Computed values

[PBE+D3(BJ)] InTe (indium(II) telluride) (R3m) (remark: without LO-TO splitting): top optical phonon = 201 cm-1
[optB88-vdW] InCuCl₄ (P2/m) (remark: doubtful): hole mass (harmonic mean over directions) = 4.027 m_e
[r2SCAN] LaHfNO2 (I212121): mean electron mass = 0.66 m_e
[PBE] Zn₂CoTe₃ (Imm2), keeping the MnZn₂Te₃ lattice: net moment = 0.47 μB/atom
[LDA] TlPbI2Br (P4/mmm): calculated smallest direct gap = 0.859 eV
[PBE] Zn2BiNbN4 (Pm), +1.5% biaxial strain in the (010) plane: calculated band gap = 0.87 eV
[PBE] spinel cadmium thiochromite (Fd-3m), -1% (001) biaxial strain: density = 4.211 g/cm³, mean distance to the nearest neighbour = 2.428 Å, shortest distance from Cr to its first shell of neighbours = 2.414 Å, longest distance from Cr to its first shell of neighbours = 2.427 Å, strain normal to the (001) plane = 1.205 %; vs measured: unstrained CdCr2S4 (spinel, Fd-3m): density = 4.23 g/cm³
[r2SCAN+rVV10] PdS₂ (palladium disulfide) (Pa-3), keeping the PdSe₂ lattice: density of states within about 0.4 eV of the Fermi level = 0.592 states/eV per atom
[r2SCAN+D4] AlGa₄InAs₆ (R3): energy of formation = -0.44 eV/atom
[PBE+D3(BJ)] Ge3Si3N8 (Imm2), +1.5% uniaxial strain along [100]: mean electron mass = 0.37 m_e
[PET-OMat-S (machine-learned potential)] AlGaInP₃ (P6₃mc): bulk modulus = 70 GPa
[SevenNet-l3i5 (machine-learned potential)] Ni₃Pd₃GeSi₂ (P-6): elastic constant C44 = 57.97 GPa, Poisson's ratio (Hill average) = 0.388, longitudinal speed of sound in a polycrystal = 5.175 km/s, transverse speed of sound in a polycrystal = 2.217 km/s, elastic Debye temperature = 316.4 K
[GW (G0W0@PBE)] wurtzite gallium mononitride, +1.5% (0001) biaxial strain: calculated band gap = 2.58 eV; vs measured: unstrained GaN (P63mc): band gap = 3.45 eV (298 K, direct)
[PET-MAD-S 1.6 (machine-learned potential)] CsTlTiF6 (P3m1): volume = 17.2 Å³/atom
[HSE03] MoO₃ (molybdic anhydride), 2D slab, uniaxial strain ε_yy = +1%, y in-plane and ⊥ shortest lattice vector: ionization energy = 9.51 eV
[PBE] Al₃ScLa₂O₉ (Cmmm): energy of formation = -3.15 eV/atom
[PBEsol] V₂NbTaO₁₀ (P4), +1.12% shear, axes [100] and [001]: calculated band gap = 1.68 eV
[vdW-DF-cx] SnGeSi₅C₅ (Cm): density of states within about 0.4 eV of the Fermi level = 0.148 states/eV per atom
[PET-OMat-S (machine-learned potential)] PbSi₅N₈ (R-3m), +1.5% (0001) biaxial strain: volume = 9.8 Å³/atom
[PBE] CuNi (Pm-3m), keeping the NiAl lattice: mean Fermi velocity = 1.986 10⁵ m/s, largest spin moment on one atom = 0.220 μB
[PBEsol] Al₃As₂Sb (P2/m): density of states within about 0.4 eV of the Fermi level = 0.393 states/eV per atom
[PET-OMAD-S (machine-learned potential)] Cd2TiSnO6 (R3), -1% biaxial strain in the (0001) plane: volume = 12.3 Å³/atom
[PW91] AlSc₂Mg (Fm-3m): volume = 20.9 Å³/atom
[PBEsol] MoAl₆O₁₂ (R-3), +3.38% shear, axes [11-20] and [1-100] (remark: doubtful): mean electron mass = 4.25 m_e